crystal, space group, case, method, remark, result
NiAs-type CrSb, -, "(10-10)-oriented surface, 7.0 Å slab", r²SCAN, -, density of states within about 0.2 eV of the Fermi level 0.344 states/eV per atom; largest spin moment on one atom 3.297 μB
CSi3, No. 156, "(11-20)-oriented surface, 11.8 Å slab", r²SCAN, -, density of states within about 0.2 eV of the Fermi level 0.145 states/eV per atom
FeAl, No. 221, "(1 1 0)-oriented surface, 6.2 Å slab", r²SCAN, -, density of states within about 0.2 eV of the Fermi level 0.798 states/eV per atom; spin polarisation near the Fermi level -55.44 %; largest spin moment on one atom 2.411 μB
TiNi2Al3, P-3m1, "(10-10) surface, 9.7 Å film", r²SCAN+rVV10, -, density of states within about 0.2 eV of the Fermi level 0.690 states/eV per atom
MoSi2, -, "(001) slab, t ≈ 8 Å, outermost Si atoms replaced with Al", optB86b-vdW, -, density of states within about 0.2 eV of the Fermi level 0.715 states/eV per atom
ZrN, No. 194, "(10-10)-oriented surface, 5.5 Å slab", PBEsol, doubtful, density of states within about 0.2 eV of the Fermi level 0.422 states/eV per atom
ordered Hf0.5Zr0.5N, No. 12, -, PBE, -, density of states within about 0.2 eV of the Fermi level 0.320 states/eV per atom
Si2CGe, No. 156, "(11-20)-oriented surface, 5.1 Å slab", PBE, -, density of states within about 0.2 eV of the Fermi level 0.424 states/eV per atom
ordered Sn0.5Ge0.5, No. 164, "(10-10)-oriented surface, H-terminated 11.1 Å slab", PBE, doubtful, density of states within about 0.2 eV of the Fermi level 0.048 states/eV per atom
SnCu, -, "(10-10) slab, t ≈ 7 Å, outermost Sn atoms replaced with Ta", RPBE, -, density of states within about 0.2 eV of the Fermi level 1.107 states/eV per atom
ScVB2, No. 11, "(0 1 0)-oriented surface, 4.6 Å slab", PBEsol, -, density of states within about 0.2 eV of the Fermi level 0.626 states/eV per atom
FeCo2, -, "(001) slab, film thickness ca. 8 Å, {0001} surface in the underlying hexagonal setting, Ru substitution at the outermost Fe positions", PBEsol, -, density of states within about 0.2 eV of the Fermi level 1.136 states/eV per atom; spin polarisation near the Fermi level 0.36 %; largest spin moment on one atom 2.215 μB
Fe2Si, No. 164, -, PBE, -, density of states within about 0.2 eV of the Fermi level 0.578 states/eV per atom; spin polarisation near the Fermi level 53.88 %; largest spin moment on one atom 2.560 μB
beta-Nb2N, P-31m, "(10-10) surface, 18.2 Å film", r²SCAN, -, density of states within about 0.2 eV of the Fermi level 0.525 states/eV per atom
LiNiOS, No. 156, "(11-20)-oriented surface, 7.5 Å slab", BLYP, -, density of states within about 0.2 eV of the Fermi level 0.710 states/eV per atom
ZrGe, No. 62, "(0 1 0)-oriented surface, 3.9 Å slab", PBE, -, density of states within about 0.2 eV of the Fermi level 0.739 states/eV per atom
Ni3Sn2, No. 62, "(0 0 1)-oriented surface, 4.1 Å slab", PW91, -, density of states within about 0.2 eV of the Fermi level 0.981 states/eV per atom
γ-TiAl, P4/mmm, "(110) surface, 10.0 Å film", PBE, -, density of states within about 0.2 eV of the Fermi level 0.907 states/eV per atom
ordered Ga0.5Al0.5Sb, No. 8, "(0 1 0)-oriented surface, 8.2 Å slab", PBEsol, -, density of states within about 0.2 eV of the Fermi level 0.333 states/eV per atom
ordered Ta0.5Nb0.5S2, No. 8, -, PBE, -, density of states within about 0.2 eV of the Fermi level 0.745 states/eV per atom
L10 CoPt, -, "(1 1 0)-oriented surface, 11.3 Å slab", PBE, -, density of states within about 0.2 eV of the Fermi level 1.308 states/eV per atom; spin polarisation near the Fermi level -64.04 %; largest spin moment on one atom 2.025 μB
CoPd, No. 166, "(10-10)-oriented surface, 5.3 Å slab", PBEsol, -, density of states within about 0.2 eV of the Fermi level 1.191 states/eV per atom; spin polarisation near the Fermi level -73.12 %; largest spin moment on one atom 1.965 μB
face-centered cubic Au, -, "(1 1 1)-oriented surface, 9.4 Å slab", MS2, -, density of states within about 0.2 eV of the Fermi level 0.305 states/eV per atom
TaGeSi, No. 153, "(0001)-oriented surface, 8.9 Å slab", PBE, -, density of states within about 0.2 eV of the Fermi level 0.698 states/eV per atom